Calculated properties

r2SCAN+rVV10 predicts that the reaction AlCl3(g) → AlCl2* + Cl* (dissociative adsorption; AlCl2 goes to the N atom and Cl to the Al atom) at two bonded surface atoms (bare Al and bare N) on clean AlN(11-20) surface (simulation box cross-sectional area: 1.07 nm2) (remark: its k-points omit Γ, so the gap may be too wide) has an E_HOMO − E_vac of the slab before the reaction step of -6.06 eV and a pre-reaction slab LUMO (vs. vacuum) of -2.03 eV.